Computed values

When the reaction O-H* + BCl3 → O-BCl2* + HCl (first ligand exchange) on hydroxylated monoclinic HfO2(-111), with 2.3 terminal OH and 2.3 bridging OH per nm² (1.31 nm² cell) is calculated with rev-vdW-DF2//r²SCAN+rVV10 (remark: r2SCAN+rVV10 missed its lab check on barriers; a higher saddle may lie on the way; the saddle may be that of another motion), the energy of the transition state with respect to the infinitely separated reactants is -1.34 eV and the backward barrier from an intermediate is 0.36 eV.
We ran rev-vdW-DF2//r²SCAN+rVV10 on the etch step (*N)2(*NH)Si(OCH3) + HCl(g) → (*N)2(*NH)SiCl + CH3OH(g) (HCl replacing OCH3) on β-Si3N4(0001) with 6.0 NH2 and 6.0 NH per nm² (1.50 nm² cell) (remark: r2SCAN+rVV10 missed its lab check on barriers; a higher saddle may lie on the way; the saddle may be that of another motion) and found that its ETS (relative to separated reactants) is 1.14 eV and its E(TS) − E(adsorbed products) is 1.44 eV.
We ran HSE06-D3(BJ)//r²SCAN+rVV10 with a ωB97M-V cluster correction on the etch step (*NH)SiF2(CH3) + HF(g) + NH3(g) → *NH2 + NH3(g) + SiF3(CH3)(g) (HF breaking the last Si-N back bond, with NH3 as the proton's relay) on α-cristobalite SiO2(101) slab terminated by 4.9 single Si–OH groups per nm² of surface (periodic slab with a lateral area of 1.63 nm²) (remark: r2SCAN+rVV10 missed its lab check on barriers; a lower path may exist) and found that its ETS (relative to separated reactants) is -1.05 eV and its reverse activation barrier measured from an intermediate state is 0.25 eV.
When the reaction Si-N + CH3OH → Si-OCH3 + H-N of one molecule with one Si-N bond in amorphous SiOCN with 11% H (modelled as Si40O40N18C10H14) (mean over 3 typical bonds) is calculated with r²SCAN on r²SCAN+rVV10 geometries (remark: barely checked against measurements; the glass is a bond-switching model; probably about 0.2 eV too low, to judge by coupled cluster on molecules; at some sites the attacked bond doesn't fully break; at some sites a higher saddle may lie on the way), the barrier height ΔE‡ relative to the infinitely separated molecule and glass is 2.49 eV and the transition-state energy above the molecule's lowest state beside the bond is 2.51 eV.
We ran rev-vdW-DF2//r²SCAN+rVV10 on the reaction Sb(CH3)3(g) → Sb(CH3)2* + CH3* (dissociative adsorption) at the two atoms of one dimer (bare As and bare As) on clean GaAs(001)-β2(2×4) (the dimer is a top one, 2.55 nm² cell) (remark: r2SCAN+rVV10 missed its lab check on barriers; a higher saddle may lie on the way) and found that its TS energy vs. separated reactants is 1.78 eV and its Ea,rev is 1.07 eV.
We ran PBE0-D3(BJ) on r²SCAN+rVV10 geometries on the reaction P=O + H2 → P(H)-OH of one molecule with one P=O bond in borophosphosilicate glass with a 3:2:14 molar ratio of boron to phosphorus to silicon (model composition Si28B6P4O75) (mean of representative bonds, n = 3) (remark: barely checked against measurements; the glass is a bond-switching model; probably about 0.2 eV too low, to judge by coupled cluster on molecules) and found that its barrier height ΔE‡ relative to the infinitely separated molecule and glass is 2.13 eV and its transition-state energy above the molecule's lowest state beside the bond is 2.12 eV.
We ran r²SCAN+rVV10 on the reaction Si-O + HF → Si-F + H-O of one molecule with one Si-O bond in CaMgSi2O6 in the amorphous state (lowest obtained in a survey of bonds of the same type) (remark: barely checked against measurements; a learned potential made the glass; probably about 0.2 eV too low, to judge by coupled cluster on molecules; the search is unsure in glasses with a metal; the molecule may have easier ways to react; the attacked bond doesn't fully break) and found that its barrier height ΔE‡ relative to the infinitely separated molecule and glass is -0.49 eV.
When the reaction Ta-O + H2S → Ta-SH + H-O of one molecule with one Ta-O bond in amorphous Ta2O5 (lowest found in a search over such bonds) is calculated with r²SCAN on r²SCAN+rVV10 geometries (remark: barely checked against measurements; a learned potential made the glass; probably about 0.2 eV too low, to judge by coupled cluster on molecules; the search is unsure in glasses with a metal; not counting bonds whose product is barely a minimum; the attacked bond doesn't fully break; a higher saddle may lie on the way), the barrier height ΔE‡ relative to the infinitely separated molecule and glass is 1.21 eV.
When the reaction Ge-Se + NH3 → Ge-NH2 + H-Se of one molecule with one Ge-Se bond in GeSe2 in the amorphous state (one site chosen for a low-lying TS, d(Ge–Se) = 2.4 Å, ∠Ge–Se–Ge = 79°, 4 Se on the attacked Ge, 2 Ge on the leaving Se) is calculated with r²SCAN+rVV10 (remark: barely checked against measurements; a learned potential made the glass; probably about 0.2 eV too low, to judge by coupled cluster on molecules; a higher saddle may lie on the way), the barrier height ΔE‡ relative to the infinitely separated molecule and glass is 0.27 eV and the transition-state energy above the molecule's lowest state beside the bond is 0.80 eV.
We ran r²SCAN+rVV10 on the reaction Ge-O + NH3 → Ge-NH2 + H-O of one molecule with one Ge-O bond in GeO2 in the amorphous state (representative site, bond 1.76 Å, attacked Ge O-coordinated at 1.74, 1.75, 1.76 and 1.77 Å, leaving O 2×Ge at 126° to the bond) (remark: barely checked against measurements; a learned potential made the glass; other bonds change too; probably about 0.2 eV too low, to judge by coupled cluster on molecules; the highest of 2 saddles; the attacked bond doesn't fully break; a higher saddle may lie on the way) and found that its barrier height ΔE‡ relative to the infinitely separated molecule and glass is 0.76 eV.
We ran r²SCAN on r²SCAN+rVV10 geometries on the reaction W-O + NH3 → W-NH2 + H-O of one molecule with one W-O bond in amorphous WO3 (at one 1.69 Å bond picked as typical, with the attacked W bonded to 6 O, and the leaving O to 1 W) (remark: barely checked against measurements; a learned potential made the glass; its cells are open ones, with large voids; probably about 0.2 eV too low, to judge by coupled cluster on molecules; the search is unsure in glasses with a metal; the attacked bond doesn't fully break) and found that its barrier height ΔE‡ relative to the infinitely separated molecule and glass is 1.05 eV.
We ran rev-vdW-DF2 on r²SCAN+rVV10 geometries on the reaction Si-O + NH3 → Si-NH2 + H-O of one molecule with one Si-O bond in ZrSiO4 in the amorphous state (for cleavage of an individual 1.64 Å Si–O bond chosen for a low-lying transition state, target Si bearing 4 O, departing O shared by 1 Si and 2 Zr at 100° and 137° to that bond) (remark: barely checked against measurements; a learned potential made the glass; other bonds change too; probably about 0.2 eV too low, to judge by coupled cluster on molecules; the search is unsure in glasses with a metal) and found that its barrier height ΔE‡ relative to the infinitely separated molecule and glass is 0.21 eV.
We ran rev-vdW-DF2 on r²SCAN+rVV10 geometries on the reaction Si-Si + NH3 → Si-NH2 + H-Si of one molecule with one Si-Si bond in amorphous Si52N56H16 (a model of Si-rich SiN:H at 13 at.% H concentration) (at one representative 2.34 Å bond, attacked Si coordinated to 3 N and 1 Si, leaving Si coordinated to 2 N and 2 Si at 98°, 118° and 121° to that bond) (remark: barely checked against measurements; the glass is a bond-switching model; other bonds change too; probably about 0.2 eV too low, to judge by coupled cluster on molecules; leaves out any barrier to the bond's final parting) and found that its barrier height ΔE‡ relative to the infinitely separated molecule and glass is 2.38 eV.
We ran r²SCAN on r²SCAN+rVV10 geometries on the reaction Al-O + CH3OH → Al-OCH3 + H-O of one molecule with one Al-O bond in LaAlO3 in the amorphous state (at one 1.78 Å bond picked for a low transition state and for a low product, with the attacked Al bonded to 4 O, and the leaving O to 3 Al and 1 La at angles of 91°, 92° and 175° to the bond) (remark: barely checked against measurements; a learned potential made the glass; other bonds change too; probably about 0.2 eV too low, to judge by coupled cluster on molecules; the search is unsure in glasses with a metal; the attacked bond doesn't fully break) and found that its barrier height ΔE‡ relative to the infinitely separated molecule and glass is 0.96 eV and its transition-state energy above the molecule's lowest state beside the bond is 0.40 eV.
We ran r²SCAN+rVV10 on the reaction Al-N + H2 → Al-H + H-N of one molecule with one Al-N bond in Al3O3N in the amorphous state (for a single site chosen for its low-energy transition state, bond length 2.04 Å, the Al under attack bound to 1 O and 3 N and the departing N to 4 Al, Al–N–Al angles to the bond 107°, 110° and 112°) (remark: barely checked against measurements; a learned potential made the glass; other bonds change too; probably about 0.2 eV too low, to judge by coupled cluster on molecules; the search is unsure in glasses with a metal) and found that its barrier height ΔE‡ relative to the infinitely separated molecule and glass is 1.23 eV and its transition-state energy above the molecule's lowest state beside the bond is 0.56 eV.
When the reaction Mg-O + H2 → Mg-H + H-O of one molecule with one Mg-O bond in amorphous MgSiO3 (mean over 3 typical bonds) is calculated with PBE0-D3(BJ) on r²SCAN+rVV10 geometries (remark: barely checked against measurements; a learned potential made the glass; probably about 0.2 eV too low, to judge by coupled cluster on molecules; the search is unsure in glasses with a metal; many such bonds gave no path; at some sites the attacked bond doesn't fully break; at some sites a higher saddle may lie on the way), the barrier height ΔE‡ relative to the infinitely separated molecule and glass is 2.14 eV.
When the reaction Si-O + H2S → Si-SH + H-O of one molecule with one Si-O bond in OSG (SiCOH) with one methyl group per three Si atoms (modeled as Si30C10O55H30) (lowest obtained in a survey of bonds of the same type) is calculated with r²SCAN+rVV10 (remark: barely checked against measurements; the glass is a bond-switching model; probably about 0.2 eV too low, to judge by coupled cluster on molecules), the barrier height ΔE‡ relative to the infinitely separated molecule and glass is 1.15 eV.
When the reaction La-O + H2 → La-H + H-O of one molecule with one La-O bond in La2Si2O7 in the amorphous state (at a representative 2.64 Å La–O bond, with the attacked La coordinated by 8 O, and the leaving O by 1 Si and 3 La at 94°, 98° and 113° to that bond) is calculated with r²SCAN+rVV10 (remark: barely checked against measurements; a learned potential made the glass; other bonds change too; probably about 0.2 eV too low, to judge by coupled cluster on molecules; the search is unsure in glasses with a metal; the attacked bond doesn't fully break), the barrier height ΔE‡ relative to the infinitely separated molecule and glass is 2.06 eV and the transition-state energy above the molecule's lowest state beside the bond is 2.02 eV.
We ran r²SCAN+rVV10 on the reaction H2O(g) → OH* + H* (dissociative adsorption) at the two atoms of one dimer (bare As and bare As) on clean InAs(001)-β2(2×4) (the dimer is a top one, 2.96 nm² cell) (remark: this method missed its lab check on barriers; a higher saddle may lie on the way) and found that its TS energy vs. separated reactants is 1.92 eV and its Ea,rev is 0.66 eV.
When the reaction Si-O + HF → Si-F + H-O of one molecule with one Si-O bond in Y2Si2O7 in the amorphous state (single typical site: bond length 1.67 Å, Si under attack with 4 O neighbors, departing O with 2 Si neighbors and a bond angle of 123°) is calculated with PBE0-D3(BJ) on r²SCAN+rVV10 geometries (remark: barely checked against measurements; a learned potential made the glass; other bonds change too; probably about 0.2 eV too low, to judge by coupled cluster on molecules; the search is unsure in glasses with a metal; the highest of 2 saddles; the H passes by way of another atom; a higher saddle may lie on the way), the barrier height ΔE‡ relative to the infinitely separated molecule and glass is 1.57 eV and the transition-state energy above the molecule's lowest state beside the bond is 2.47 eV.
When the reaction Si-O + NH3 → Si-NH2 + H-O of one molecule with one Si-O bond in TiSi2O6 in the amorphous state (for one 1.64 Å Si–O bond chosen for a low-energy transition state, attacked Si bonded to 4 O, leaving O bonded to 1 Si and 1 Ti with a bond angle of 140°) is calculated with r²SCAN on r²SCAN+rVV10 geometries (remark: barely checked against measurements; a learned potential made the glass; probably about 0.2 eV too low, to judge by coupled cluster on molecules; the search is unsure in glasses with a metal), the barrier height ΔE‡ relative to the infinitely separated molecule and glass is 0.06 eV.
When the reaction P-O + HBr → P-Br + H-O of one molecule with one P-O bond in phosphosilicate glass with one P to eight Si (modelled as Si32P4O74) (at one 1.54 Å bond picked as typical, with the attacked P bonded to 4 O, and the leaving O to 1 P and 1 Si at an angle of 157° to the bond) is calculated with r²SCAN on r²SCAN+rVV10 geometries (remark: barely checked against measurements; the glass is a bond-switching model; probably about 0.2 eV too low, to judge by coupled cluster on molecules), the barrier height ΔE‡ relative to the infinitely separated molecule and glass is 2.41 eV and the transition-state energy above the molecule's lowest state beside the bond is 2.51 eV.
When the reaction Si-F + H2S → Si-SH + HF of one molecule with one Si-F bond in amorphous silicon oxyfluoride (SiOF) whose F atomic fraction is 7% (represented by Si36F8O68) (attack at Si bearing 1 F and 3 O, leaving F attached to 1 Si, at one 1.58 Å bond selected for a low-energy TS) is calculated with PBE0-D3(BJ) on r²SCAN+rVV10 geometries (remark: barely checked against measurements; the glass is a bond-switching model; probably about 0.2 eV too low, to judge by coupled cluster on molecules), the barrier height ΔE‡ relative to the infinitely separated molecule and glass is 1.56 eV and the transition-state energy above the molecule's lowest state beside the bond is 2.07 eV.
When the reaction Si-O + H2 → Si-H + H-O of one molecule with one Si-O bond in amorphous Si4O5N2 (at one 1.65 Å bond picked as typical, with the attacked Si bonded to 2 O and 2 N, and the leaving O to 2 Si at an angle of 139° to the bond) is calculated with rev-vdW-DF2 on r²SCAN+rVV10 geometries (remark: barely checked against measurements; a learned potential made the glass; probably about 0.2 eV too low, to judge by coupled cluster on molecules; the highest of 2 saddles), the barrier height ΔE‡ relative to the infinitely separated molecule and glass is 2.54 eV and the transition-state energy above the molecule's lowest state beside the bond is 2.36 eV.